Calculated properties

Formula & Symmetry & Case & Theory & Mean distance to the nearest neighbour [Å] & Distance between the film's outermost nuclei [Å] & Shortest distance between two atoms [Å] \\
\hline
Ti2NbZn & No. 139 & (100) surface, film 7.9 angstroms in thickness & r2SCAN & 2.738 & 5.892 & 2.696 \\